Crystal; Symmetry; Functional; Remark; ΔE_f [eV/atom]
HfSc₃N₄; Cmmm; HSE06; -; -2.08
In₂Ni₃Te₂; R3̄m; AM05; doubtful: it includes the strain energy of another functional's geometry; -0.16
Ga₄SiO₈; C2/m; r²SCAN+D3(BJ)-ATM; doubtful: it includes the strain energy of another functional's geometry; -2.27
SnSrH₆; Fm3̄m; PBEsol; -; 0.07